{"compound": "amorphous Al2O3 with 7.2 OH per nm²", "system": "trimethylindium adsorbed on a full inhibitor layer of (dimethylamino)trimethylsilane (bound by SiMe3(NMe2) + H* → SiC3H9* + C2H7N; 2.7 per nm²), 1.11 nm² cell", "method": "r2SCAN+rVV10", "remark": "one patch of a glass that a learned potential made; the slab has a lower form", "d_min(In_molecule–H_inhibitor) [angstrom]": 2.70, "In height of the precursor above the pristine layer's top heavy atom [angstrom]": 0.4, "net molecular charge in the adsorbed state (Bader partitioning) [e]": 0.01}